First-principles data

formula  space group  case  functional  remark  result  experiment
MnPd3Co3Pt  P4mm  -  PBEsol  -  DOS within ~0.2 eV of EF 0.941 states/eV per atom; spin polarization around the Fermi energy -48.42 %; maximum local spin moment 3.511 Bohr magnetons  -
MgTiO3  R-3, #148  R-3 ordered phase, 62% dissimilar pairs  rSCAN  doubtful: it includes the strain energy of another functional's geometry  ΔEf -3.20 eV/atom  MgTiO3 (geikielite, rhombohedral, R-3): formation enthalpy = -1573 kJ/mol (298 K)
PdNi2B  Cmcm  -  r2SCAN  -  longest Pd bond length in the first coordination shell 2.665 angstrom  -
Zr2Au4Mg3  P-3m1, #164  -  PET-MAD-S 1.6 (machine-learned potential)  without LO-TO splitting  highest-frequency Γ mode without LO–TO splitting 268 cm⁻¹  -